First-principles data

With r2SCAN meta-GGA, we obtain for tetragonal Ag4MnSe4 in I-42m, no. 121 a 4d-projected electron count per Ag site in the occupied bands of 9.8, a centre of gravity of the occupied Ag 4d states with respect to the Fermi energy of -3.97 eV, a 3d-projected electron count per Mn site in the occupied bands of 5.4, a centre of gravity of the occupied Mn 3d states with respect to the Fermi energy of -2.95 eV, a 4p-projected electron count per Se site in the occupied bands of 4.7 and a centre of gravity of the occupied Se 4p states with respect to the Fermi energy of -2.96 eV. With r2SCAN meta-GGA, we obtain for orthorhombic Fe2Ir in Cmcm, no. 63 a 3d-projected electron count per Fe site in the occupied bands of 6.6, a centre of gravity of the occupied Fe 3d states with respect to the Fermi energy of -3.17 eV, a 5d-projected electron count per Ir site in the occupied bands of 8.1 and a centre of gravity of the occupied Ir 5d states with respect to the Fermi energy of -3.36 eV. With r2SCAN+U, we obtain for monoclinic MgMo2O4 in Cm, no. 8 a heat of formation of -2.18 eV per atom. Calculations on tetragonal KLi2AsS4 in I-42m, no. 121 with r2SCAN meta-GGA yield a calculated energy gap of 2.19 eV.